cubic indium(III) phosphide [F-43m], cadmium substitutional on indium, net charge -1 e / r2SCAN / Cd off-centering distance d<sub>off</sub> 0.00 angstrom
3C-SiC [F-43m], Cd on C's site, charge +1, 3 unpaired electrons / r2SCAN / Cd off-centering distance d<sub>off</sub> 0.00 angstrom